Calculated properties

Calculations on Ir on Zr's site in ZrO2 (space group Pca21) with DFT-r2SCAN yield a distance from the Ir atom to its nearest neighbour, O (charge +3) of 1.87 Å, a displacement of the Ir atom from the lattice site (charge +3) of 0.09 Å, a distance from the Ir atom to its nearest neighbour, O (charge -1) of 2.05 Å, a displacement of the Ir atom from the lattice site (charge -1) of 0.41 Å, a distance from the Ir atom to its nearest neighbour, O (charge -3) of 2.00 Å and a displacement of the Ir atom from the lattice site (charge -3) of 0.99 Å.
With LAK + Boltzmann transport with a constant mean free path, we obtain for L21 Cu2ZrAl (geometry optimized at the r²SCAN level) (remark: the same calculation in r2SCAN missed its lab check) an ordinary weak-field Hall coefficient at 295 K (negative if electron-like) of -1.96 ×10⁻¹⁰ m³/C.